Relaxed structures from a DFT study of these cases:
- an O vacancy with 2 N in place of 2 O beside it near the interface of monoclinic HfO2(001) on amorphous SiO2
- an O vacancy near the interface of monoclinic HfO2(001) on amorphous SiO2

They can include metastable forms and reference structures, such as a clean host or a free molecule. Learned potentials proposed many of the starting structures, and made any amorphous part.

A periodic cell (Hf50N2O175Si39, charge +2), relaxed in r2SCAN:
266
Lattice="11.4649 0 0 0.1224 11.5557 0 0 0 26.6217" pbc="T T T"
O 10.508 1.824 0.135
O 0.538 4.064 0.067
O 2.906 8.612 0.081
O 7.965 8.825 0.125
O 3.468 11.312 0.097
O 1.174 6.727 0.189
O 6.224 4.138 0.349
O 2.827 2.29 0.521
O 9.659 5.304 0.515
O 0.625 9.308 0.495
O 7.482 0.255 0.643
Hf 5.713 11.396 0.691
O 5.488 7.017 0.765
Hf 3.581 6.768 0.969
Hf 10.039 9 0.974
Hf 0.817 2.224 1.222
Hf 7.831 4.47 1.286
Hf 9.163 0.758 1.416
Hf 4.775 3.165 1.37
Hf 2.447 10.083 1.535
Hf 0.171 5.577 1.568
Hf 6.87 7.971 1.681
O 1.238 0.301 1.79
O 3.694 4.884 1.788
O 8.374 2.667 1.87
O 5.925 9.722 1.923
O 10.683 7.346 2.024
O 5.528 1.446 2.378
O 10.185 10.675 2.43
O 0.967 3.772 2.547
O 7.8 6.159 2.492
O 3.346 8.361 2.58
O 10.872 1.735 2.762
O 1.745 6.27 2.805
O 8.666 8.655 2.75
O 3.913 10.961 2.782
O 6.373 4.006 2.89
O 3.587 2.829 3.235
O 10.353 5.09 3.219
O 8.183 0.526 3.311
O 1.294 9.719 3.273
O 5.929 7.557 3.511
Hf 7.223 2.276 3.716
Hf 2.692 4.605 3.679
Hf 9.555 6.955 3.72
Hf 4.902 9.342 3.745
Hf 0.398 11.544 3.655
Hf 4.047 1.043 4.025
Hf 10.92 3.345 4.145
Hf 1.836 7.926 4.12
Hf 8.745 10.281 4.109
Hf 6.389 5.683 4.191
O 2.011 0.767 4.432
O 4.394 5.353 4.52
O 6.732 9.993 4.503
O 8.925 2.994 4.577
O 11.297 7.535 4.589
O 5.937 1.294 5.076
O 1.367 3.623 5.1
O 10.618 10.533 5.073
O 8.283 5.911 5.151
O 3.719 8.227 5.181
O 11.217 1.454 5.359
O 2.136 6.075 5.414
O 9.022 8.368 5.414
O 4.447 10.709 5.366
O 6.692 3.767 5.497
O 3.679 2.058 5.925
O 10.561 4.417 5.935
O 1.443 8.981 5.923
O 8.362 11.302 5.966
O 6.023 6.611 6.078
Hf 1.671 1.726 6.27
Hf 10.933 8.62 6.348
Hf 6.372 10.934 6.301
Hf 8.576 4.042 6.397
Hf 4.005 6.358 6.365
Hf 9.991 0.406 6.729
Hf 5.399 2.714 6.746
Hf 0.836 5.074 6.743
Hf 3.185 9.645 6.739
Hf 7.775 7.322 6.807
O 2.233 11.438 7.071
O 9.107 2.251 7.247
O 4.496 4.538 7.184
O 6.81 9.105 7.163
O 11.419 6.875 7.27
O 6.346 1.034 7.72
O 1.732 3.378 7.702
O 10.977 10.278 7.67
O 8.645 5.655 7.809
O 4.084 7.947 7.816
O 0.202 1.285 7.95
O 4.891 10.511 7.952
O 2.527 5.93 8.054
O 9.422 8.177 8.083
O 7.144 3.589 8.191
O 11.157 4.693 8.532
O 2.082 9.281 8.516
O 8.923 0.068 8.59
O 4.366 2.395 8.582
O 6.716 6.995 8.754
Hf 1.181 11.087 8.881
Hf 8.05 1.862 9.002
Hf 3.472 4.239 8.951
Hf 5.748 8.783 8.967
Hf 10.292 6.5 9.075
Hf 4.913 0.556 9.271
Hf 0.287 2.939 9.282
Hf 2.585 7.546 9.444
Hf 9.436 9.796 9.403
Hf 7.218 5.202 9.553
O 2.906 0.202 9.669
O 7.431 9.53 9.795
O 9.82 2.243 10.021
O 5.193 4.827 9.975
O 0.584 7.185 9.982
O 2.156 3.189 10.244
O 11.307 10.141 10.231
O 6.745 0.826 10.363
O 0.687 1.047 10.471
O 9.059 5.468 10.45
O 4.454 7.777 10.507
O 2.928 5.615 10.62
O 5.165 10.223 10.578
O 9.761 8.017 10.794
O 7.535 3.287 10.909
O 11.428 4.142 11.031
O 4.546 1.603 11.106
O 2.15 8.977 11.087
O 8.999 10.854 11.246
Hf 2.553 1.419 11.255
Hf 10.472 0.488 11.551
O 6.757 6.133 11.572
Hf 0.183 8.346 11.636
Hf 9.582 3.56 11.748
Hf 4.775 5.903 11.684
Hf 7.089 10.406 11.677
Hf 3.86 9.429 11.948
Hf 6.299 2.096 11.961
Hf 1.617 4.666 12.021
Hf 8.453 7.005 12.411
O 1.53 6.895 12.453
O 7.504 8.727 12.463
O 2.601 11.338 12.507
N 10.761 2.147 12.736
O 5.21 3.811 12.673
O 11.485 10.609 12.725
O 2.648 2.926 12.768
N 9.343 1.728 12.91
O 7.22 0.586 13.142
O 4.005 7.743 13.082
O 5.321 10.566 13.095
O 9.342 4.981 13.161
O 10.536 7.158 13.159
O 3.339 5.416 13.285
Si 1.394 10.864 13.504
Si 4.044 3.103 13.607
O 0.497 4.866 13.605
Si 2.684 6.888 13.606
O 4.775 1.582 13.672
O 1.851 9.316 13.82
Si 10.621 5.665 13.959
Si 8.545 0.886 14.172
Si 4.961 0.049 14.328
O 8.034 6.901 14.371
O 9.531 11.174 14.73
O 1.208 0.09 14.921
O 3.767 11.012 15.016
O 3.75 3.478 15.105
O 2.024 7.234 15.074
Si 1.361 8.712 15.308
O 11.241 9.038 15.331
O 8.002 1.74 15.451
O 5.972 0.234 15.553
O 10.502 5.542 15.554
Si 8.019 7.541 15.839
O 8.677 9.025 15.806
Si 9.951 9.975 15.792
Si 2.497 11.139 15.988
Si 6.698 1.424 16.396
O 6.528 7.729 16.406
O 2.078 9.625 16.437
O 5.82 2.782 16.531
Si 4.443 3.65 16.554
O 4.621 5.235 16.758
O 8.782 6.692 17.006
Si 10.163 5.875 17.104
O 2.688 0.56 17.171
O 10.294 10.57 17.25
O 3.378 3.084 17.611
O 4.347 7.796 17.636
O 11.389 6.796 17.66
Si 5.888 8.33 17.758
O 6.195 9.911 17.81
O 6.995 0.818 17.854
Si 3.997 6.224 17.9
O 2.411 6.029 17.98
O 10.032 4.624 18.152
Si 2.853 1.724 18.284
Si 6.962 11.003 18.743
Si 1.072 6.448 18.767
O 1.391 1.929 18.876
Si 10.078 10.64 18.872
O 6.455 7.737 19.164
O 8.477 10.588 19.162
O 3.976 1.27 19.315
O 4.731 5.755 19.262
O 10.671 0.436 19.383
O 10.809 9.416 19.65
Si 10.627 4.407 19.681
O 0.56 5.228 19.696
O 1.373 7.747 19.656
Si 0.25 1.533 19.948
Si 5.952 6.475 20.042
O 6.003 11.191 20.036
O 10.856 2.879 20.128
O 7.193 5.479 20.254
Si 0.709 8.986 20.428
O 1.793 10.2 20.431
Si 4.774 0.688 20.589
O 9.65 4.991 20.821
O 1.037 1.009 21.283
O 5.675 1.842 21.254
Si 8.185 5.056 21.462
O 5.353 6.874 21.5
O 3.603 0.086 21.562
Si 2.132 11.283 21.605
O 7.647 3.609 22.031
O 5.128 4.248 21.985
O 0.437 8.578 21.982
Si 6.143 3.014 22.247
Si 4.969 5.744 22.593
O 8.191 6.211 22.619
O 1.695 10.607 23.034
O 3.489 5.856 23.17
Si 0.717 9.331 23.391
O 5.994 2.372 23.744
O 5.958 5.859 23.871
Si 7.368 6.607 23.969
O 10.763 9.782 23.999
O 7.115 8.17 24.264
O 10.139 0.681 24.353
O 11.191 2.978 24.437
O 1.747 4.552 24.395
O 8.274 10.421 24.535
O 3.523 1.404 24.581
Si 3.233 5.114 24.592
O 1.34 8.382 24.557
Si 4.828 2.377 24.846
O 10.767 5.516 24.757
Si 9.806 10.755 24.831
O 4.213 3.859 24.928
Si 0.34 4.332 25.072
Si 11.09 1.603 25.226
O 8.179 6.016 25.249
Si 7.282 9.398 25.312
O 1.137 1.089 25.704
O 3.448 6.132 25.773
Si 9.704 6.211 25.752
O 5.948 10.172 25.755
Si 2.779 1.084 25.982
O 10.156 7.719 26.015
Si 1.403 8.203 26.162
O 5.266 1.804 26.329
O 9.985 10.761 26.455

A periodic cell (Hf50N2O175Si39, charge +2), relaxed in r2SCAN:
266
Lattice="11.4649 0 0 0.1224 11.5557 0 0 0 26.6217" pbc="T T T"
O 10.513 1.82 0.133
O 0.54 4.063 0.073
O 2.916 8.614 0.098
O 7.97 8.815 0.105
O 3.472 11.309 0.096
O 1.19 6.727 0.207
O 6.224 4.132 0.309
O 2.832 2.287 0.523
O 9.674 5.311 0.509
O 0.634 9.313 0.512
O 7.494 0.246 0.642
Hf 5.725 11.39 0.667
O 5.489 7.005 0.784
Hf 3.576 6.765 0.98
Hf 10.041 9.009 0.969
Hf 0.823 2.23 1.222
Hf 7.825 4.484 1.248
Hf 9.168 0.77 1.415
Hf 4.783 3.172 1.358
Hf 2.458 10.091 1.544
Hf 0.177 5.58 1.572
Hf 6.874 7.984 1.668
O 1.245 0.309 1.792
O 8.372 2.683 1.842
O 3.687 4.876 1.777
O 5.919 9.731 1.911
O 10.688 7.353 2.012
O 5.541 1.458 2.377
O 10.194 10.691 2.431
O 7.809 6.171 2.465
O 0.979 3.778 2.551
O 3.357 8.372 2.591
O 8.67 8.678 2.733
O 10.882 1.75 2.766
O 6.366 4.03 2.838
O 1.758 6.282 2.803
O 3.918 10.975 2.786
O 3.606 2.843 3.244
O 10.38 5.112 3.234
O 8.198 0.555 3.313
O 1.304 9.735 3.28
O 5.956 7.589 3.512
Hf 0.286 0.002 3.657
Hf 7.219 2.303 3.686
Hf 2.7 4.615 3.678
Hf 9.566 6.979 3.702
Hf 4.913 9.361 3.745
Hf 4.056 1.054 4.026
Hf 10.942 3.359 4.15
Hf 1.849 7.939 4.121
Hf 8.752 10.304 4.105
Hf 6.393 5.698 4.156
O 2.019 0.783 4.434
O 8.936 3.029 4.539
O 4.395 5.401 4.49
O 6.74 10.034 4.492
O 11.303 7.57 4.575
O 5.953 1.315 5.075
O 1.386 3.641 5.109
O 8.289 5.936 5.114
O 10.631 10.552 5.08
O 3.731 8.252 5.184
O 11.231 1.475 5.372
O 6.679 3.788 5.403
O 2.138 6.093 5.413
O 9.028 8.399 5.383
O 4.455 10.733 5.365
O 3.69 2.057 5.933
O 1.456 8.998 5.926
O 10.581 4.423 5.956
O 8.38 11.32 5.977
O 6.038 6.622 6.057
Hf 1.69 1.729 6.279
Hf 8.57 4.08 6.33
Hf 4.016 6.393 6.35
Hf 10.942 8.667 6.325
Hf 6.377 10.981 6.293
Hf 10.001 0.438 6.74
Hf 5.416 2.754 6.718
Hf 3.194 9.678 6.747
Hf 0.859 5.086 6.751
Hf 7.778 7.37 6.765
O 4.485 4.556 7.141
O 6.823 9.155 7.137
O 2.223 11.448 7.081
O 9.105 2.284 7.201
O 11.427 6.896 7.239
O 6.375 1.077 7.731
O 1.757 3.391 7.706
O 8.667 5.7 7.749
O 10.993 10.311 7.686
O 4.11 7.978 7.815
O 0.226 1.297 7.984
O 7.119 3.661 8.006
O 2.545 5.959 8.033
O 9.444 8.24 8.041
O 4.911 10.564 7.951
O 2.104 9.303 8.519
O 8.974 0.133 8.626
O 4.41 2.443 8.587
O 11.223 4.738 8.621
O 6.731 7.066 8.688
Hf 8.021 1.932 8.928
Hf 3.472 4.261 8.929
Hf 5.786 8.849 8.95
Hf 1.176 11.089 8.932
Hf 10.327 6.578 9.005
Hf 4.938 0.613 9.31
Hf 0.331 2.92 9.296
Hf 7.183 5.243 9.398
Hf 2.638 7.563 9.435
Hf 9.497 9.836 9.406
O 2.895 0.242 9.654
O 7.488 9.553 9.799
O 9.838 2.365 9.933
O 5.201 4.934 9.89
O 0.621 7.162 9.96
O 11.382 10.038 10.237
O 2.196 3.205 10.259
O 9.021 5.566 10.33
O 6.82 0.848 10.384
O 4.506 7.796 10.498
O 0.625 1.116 10.595
O 7.466 3.4 10.569
O 2.954 5.618 10.6
O 5.208 10.252 10.551
O 9.789 8.014 10.77
O 4.588 1.557 11.138
O 2.196 8.955 11.062
O 11.441 3.916 11.206
Hf 2.613 1.416 11.27
O 9.079 10.89 11.251
Hf 9.437 3.903 11.454
Hf 10.215 0.78 11.578
Hf 4.84 5.926 11.643
O 6.813 6.178 11.561
Hf 0.235 8.322 11.59
Hf 7.119 10.451 11.682
Hf 3.89 9.481 11.919
Hf 6.588 2.13 12.015
Hf 1.704 4.649 12.033
N 8.678 2.249 12.396
O 1.569 6.858 12.403
Hf 8.47 7.088 12.449
O 7.566 8.798 12.504
O 2.63 11.296 12.487
O 5.324 3.823 12.63
O 11.436 11.082 12.723
O 2.751 2.924 12.78
O 5.382 10.555 13.043
O 9.414 5.051 13.086
O 3.991 7.836 13.094
O 3.41 5.453 13.246
O 10.588 7.201 13.167
O 7.304 0.399 13.289
N 9.606 1.626 13.339
Si 1.343 10.96 13.469
Si 4.192 3.073 13.569
O 0.548 4.859 13.601
Si 2.716 6.908 13.561
O 4.956 1.58 13.664
O 1.513 9.327 13.7
Si 10.683 5.692 13.937
Si 5.065 0.026 14.298
Si 8.59 0.717 14.37
O 8.044 6.919 14.388
O 1.3 0.139 14.913
O 3.816 10.962 14.877
O 9.52 10.988 14.93
O 2.018 7.256 14.999
O 3.871 3.47 15.059
Si 1.294 8.699 15.246
O 10.528 5.546 15.526
O 11.189 8.894 15.501
O 5.928 0.169 15.637
O 7.998 1.612 15.599
Si 7.977 7.423 15.912
Si 2.597 11.101 15.912
Si 9.93 9.827 15.997
O 8.659 8.88 16.081
O 2.123 9.595 16.302
O 6.466 7.619 16.422
Si 6.664 1.341 16.497
O 5.799 2.707 16.634
Si 4.427 3.582 16.572
O 4.585 5.162 16.823
O 8.686 6.446 17.005
O 2.877 0.43 17.145
Si 10.145 5.774 17.09
O 10.305 10.47 17.419
O 3.288 2.992 17.545
O 11.301 6.754 17.696
O 4.298 7.736 17.664
Si 5.844 8.249 17.771
O 6.166 9.825 17.842
Si 3.938 6.167 17.933
O 6.946 0.733 17.954
O 2.346 5.993 17.962
O 10.089 4.496 18.111
Si 2.847 1.612 18.253
O 1.341 1.673 18.779
Si 1.02 6.426 18.77
Si 6.91 10.904 18.809
Si 10.02 10.559 19.021
O 6.429 7.648 19.164
O 4.645 5.713 19.316
O 8.413 10.488 19.264
O 3.943 1.28 19.361
O 10.578 0.37 19.54
O 1.349 7.73 19.641
Si 10.641 4.341 19.662
O 0.539 5.215 19.722
O 10.748 9.347 19.811
Si 0.246 1.443 19.952
O 10.934 2.834 20.116
Si 5.912 6.404 20.053
O 5.923 11.101 20.076
O 7.143 5.392 20.249
Si 0.702 8.93 20.485
O 1.768 10.162 20.465
Si 4.745 0.652 20.613
O 9.615 4.908 20.767
O 1.063 0.991 21.292
O 5.676 1.791 21.264
Si 8.167 4.993 21.439
O 5.361 6.831 21.521
O 3.592 0.049 21.599
Si 2.124 11.25 21.631
O 7.647 3.553 22.035
O 5.127 4.205 22.013
O 0.495 8.492 22.036
Si 6.142 2.966 22.253
Si 4.978 5.705 22.615
O 8.19 6.161 22.59
O 1.683 10.587 23.061
O 3.499 5.833 23.187
Si 0.727 9.299 23.419
O 6 2.333 23.753
O 5.975 5.832 23.886
Si 7.387 6.583 23.947
O 10.762 9.755 23.998
O 7.138 8.151 24.237
O 10.156 0.667 24.344
O 11.181 2.978 24.443
O 1.763 4.519 24.41
O 8.281 10.415 24.522
O 3.523 1.397 24.584
Si 3.242 5.098 24.61
O 1.353 8.368 24.589
Si 4.833 2.361 24.85
O 10.797 5.527 24.756
Si 9.814 10.744 24.822
O 4.227 3.846 24.944
Si 0.347 4.325 25.075
Si 11.093 1.597 25.224
O 8.207 6.009 25.23
Si 7.291 9.382 25.287
O 1.141 1.09 25.705
Si 9.727 6.217 25.746
O 5.959 10.16 25.736
O 3.454 6.122 25.785
Si 2.78 1.081 25.984
O 10.173 7.726 26.013
Si 1.412 8.204 26.188
O 5.271 1.789 26.332
O 9.991 10.759 26.447

A periodic cell (Hf50N2O175Si39, charge +1, net moment 1 μB), relaxed in r2SCAN:
266
Lattice="11.4649 0 0 0.1224 11.5557 0 0 0 26.6217" pbc="T T T"
O 10.512 1.834 0.128
O 0.549 4.074 0.064
O 2.902 8.623 0.076
O 7.966 8.835 0.132
O 3.475 11.319 0.099
O 1.171 6.736 0.179
O 6.216 4.152 0.348
O 2.825 2.296 0.522
O 9.666 5.306 0.525
O 0.622 9.314 0.489
O 7.482 0.261 0.64
Hf 5.712 11.403 0.706
O 5.482 7.028 0.769
Hf 3.574 6.776 0.973
Hf 10.037 9.009 0.979
Hf 0.816 2.23 1.226
Hf 7.824 4.477 1.287
Hf 9.161 0.77 1.416
Hf 4.774 3.175 1.383
Hf 2.445 10.087 1.54
Hf 0.173 5.585 1.575
Hf 6.867 7.974 1.69
O 1.235 0.306 1.784
O 3.687 4.89 1.784
O 8.367 2.674 1.861
O 5.925 9.728 1.927
O 10.678 7.351 2.019
O 5.524 1.446 2.378
O 10.178 10.682 2.417
O 0.965 3.776 2.547
O 7.797 6.161 2.492
O 3.343 8.363 2.575
O 10.865 1.743 2.751
O 1.745 6.275 2.804
O 8.663 8.658 2.751
O 3.912 10.961 2.785
O 6.366 4.008 2.886
O 3.591 2.836 3.242
O 10.361 5.1 3.23
O 8.181 0.535 3.308
O 1.29 9.722 3.269
O 5.927 7.558 3.514
Hf 7.213 2.28 3.727
Hf 2.685 4.608 3.692
Hf 9.549 6.96 3.727
Hf 0.387 11.549 3.653
Hf 4.898 9.344 3.757
Hf 4.042 1.044 4.037
Hf 1.832 7.929 4.128
Hf 8.728 10.286 4.113
Hf 10.914 3.346 4.155
Hf 6.383 5.682 4.203
O 2.004 0.769 4.419
O 4.388 5.354 4.521
O 6.721 9.992 4.507
O 8.917 3.007 4.567
O 11.292 7.538 4.581
O 5.931 1.295 5.075
O 1.364 3.623 5.1
O 8.282 5.911 5.149
O 10.605 10.534 5.057
O 3.715 8.224 5.179
O 11.204 1.45 5.33
O 2.128 6.07 5.418
O 9.015 8.367 5.413
O 4.445 10.707 5.374
O 6.68 3.762 5.49
O 3.671 2.047 5.929
O 1.435 8.974 5.921
O 10.56 4.386 5.967
O 8.344 11.298 5.961
O 6.021 6.598 6.086
Hf 1.658 1.719 6.268
Hf 6.357 10.929 6.327
Hf 8.561 4.037 6.408
Hf 3.998 6.342 6.387
Hf 10.924 8.615 6.351
Hf 9.976 0.406 6.719
Hf 5.39 2.705 6.764
Hf 0.838 5.07 6.769
Hf 7.771 7.324 6.821
Hf 3.186 9.629 6.752
O 2.234 11.429 7.052
O 9.072 2.235 7.23
O 4.48 4.522 7.192
O 6.802 9.106 7.17
O 11.397 6.862 7.262
O 10.958 10.279 7.641
O 6.309 1.018 7.726
O 1.723 3.36 7.699
O 8.641 5.644 7.806
O 4.092 7.931 7.812
O 0.184 1.286 7.888
O 2.518 5.906 8.048
O 4.866 10.493 7.977
O 9.422 8.183 8.086
O 7.126 3.58 8.175
O 2.081 9.261 8.504
O 8.914 0.058 8.584
O 4.349 2.388 8.596
O 11.189 4.706 8.604
O 6.731 7 8.751
Hf 1.165 11.07 8.854
Hf 8.017 1.833 8.999
Hf 3.437 4.209 8.974
Hf 5.746 8.784 9.001
Hf 10.301 6.518 9.095
Hf 4.82 0.544 9.322
Hf 0.255 2.895 9.277
Hf 9.46 9.8 9.418
Hf 7.193 5.2 9.537
Hf 2.582 7.535 9.461
O 2.83 0.198 9.699
O 7.449 9.535 9.808
O 9.776 2.274 9.997
O 5.184 4.819 9.96
O 0.59 7.139 9.973
O 11.346 10.06 10.181
O 2.106 3.154 10.255
O 6.708 0.807 10.354
O 0.567 0.996 10.354
O 9.05 5.438 10.442
O 4.492 7.712 10.476
O 2.916 5.581 10.625
O 5.173 10.195 10.603
O 9.768 7.986 10.802
O 7.489 3.268 10.88
O 2.198 8.864 11.081
O 4.471 1.557 11.155
O 11.376 3.9 11.167
O 9.076 10.846 11.284
Hf 2.394 1.367 11.391
O 6.769 6.122 11.56
Hf 10.571 0.442 11.697
Hf 9.448 3.586 11.686
Hf 4.776 5.91 11.675
Hf 0.211 8.35 11.684
Hf 7.128 10.423 11.688
Hf 6.226 2.065 11.949
Hf 1.617 4.634 12.033
Hf 3.877 9.418 12.004
Hf 8.463 7.014 12.405
O 2.813 11.125 12.449
O 1.519 6.842 12.479
O 7.521 8.727 12.459
O 5.265 3.824 12.679
O 11.527 10.288 12.667
N 0.808 1.031 12.803
O 2.717 2.986 12.754
N 9.517 1.868 12.852
O 7.292 0.644 13.094
O 4.036 7.683 13.082
O 5.428 10.563 13.121
O 9.308 4.951 13.156
O 10.534 7.107 13.166
O 3.334 5.387 13.284
Si 1.404 10.995 13.438
Si 4.09 3.133 13.607
O 0.452 4.777 13.603
Si 2.694 6.866 13.61
O 4.809 1.592 13.692
O 1.95 9.362 13.827
Si 10.599 5.619 13.956
Si 8.666 1.016 14.056
Si 5.03 0.049 14.34
O 8.07 6.917 14.377
O 9.638 11.264 14.618
O 1.389 11.528 15.02
O 3.814 3.511 15.106
O 2.032 7.227 15.064
O 3.875 11.008 15.077
Si 1.425 8.746 15.266
O 11.294 9.066 15.325
O 8.1 1.808 15.379
O 6.091 0.259 15.519
O 10.478 5.49 15.555
O 8.716 9.122 15.686
Si 10.018 10.051 15.697
Si 8.092 7.627 15.81
Si 2.581 11.058 16.029
Si 6.814 1.457 16.336
O 6.61 7.782 16.414
O 5.917 2.803 16.497
Si 4.527 3.645 16.544
O 2.178 9.537 16.471
O 4.703 5.227 16.783
O 8.895 6.839 16.996
Si 10.207 5.915 17.093
O 2.774 0.463 17.243
O 10.303 10.636 17.182
O 3.459 3.04 17.573
O 11.487 6.776 17.614
O 4.423 7.793 17.643
O 7.101 0.849 17.804
Si 5.953 8.358 17.763
O 6.236 9.944 17.811
Si 4.077 6.223 17.911
O 2.495 6.013 18.01
O 10.023 4.696 18.178
Si 2.91 1.701 18.268
Si 7.027 11.048 18.707
O 1.436 1.957 18.82
Si 1.137 6.447 18.752
Si 10.128 10.667 18.805
O 8.533 10.61 19.138
O 6.517 7.77 19.178
O 10.727 0.453 19.342
O 4.812 5.766 19.277
O 4.003 1.329 19.365
O 1.415 7.749 19.647
O 10.869 9.437 19.572
Si 10.657 4.434 19.682
O 0.596 5.243 19.689
Si 0.303 1.554 19.898
O 6.07 11.253 20.003
O 10.898 2.894 20.088
Si 6.019 6.506 20.055
O 7.263 5.517 20.279
Si 0.745 9.002 20.389
O 1.841 10.206 20.408
Si 4.823 0.707 20.597
O 9.706 4.985 20.865
O 1.1 1.027 21.231
O 5.72 1.843 21.299
Si 8.236 5.072 21.494
O 5.401 6.893 21.512
O 3.657 0.067 21.559
Si 2.176 11.291 21.579
O 0.444 8.613 21.947
O 5.157 4.261 21.98
O 7.678 3.631 22.058
Si 6.173 3.034 22.271
Si 4.995 5.756 22.59
O 8.233 6.223 22.656
O 1.711 10.626 23.006
O 3.512 5.871 23.158
Si 0.726 9.354 23.366
O 6.013 2.409 23.774
O 5.977 5.857 23.875
Si 7.381 6.614 23.991
O 10.771 9.806 23.972
O 7.116 8.176 24.277
O 10.139 0.695 24.35
O 11.218 2.982 24.432
O 1.741 4.601 24.381
O 1.34 8.406 24.543
O 8.28 10.423 24.531
O 3.534 1.415 24.586
Si 3.236 5.141 24.585
O 10.752 5.512 24.76
Si 9.812 10.764 24.823
Si 4.831 2.397 24.86
O 4.199 3.874 24.923
Si 0.346 4.345 25.072
Si 11.1 1.609 25.223
O 8.172 6.022 25.282
Si 7.285 9.41 25.321
O 1.144 1.085 25.696
O 3.456 6.158 25.764
Si 9.706 6.215 25.766
O 5.951 10.186 25.758
Si 2.784 1.09 25.985
O 10.155 7.726 26.009
Si 1.401 8.214 26.151
O 5.265 1.821 26.341
O 9.99 10.766 26.445
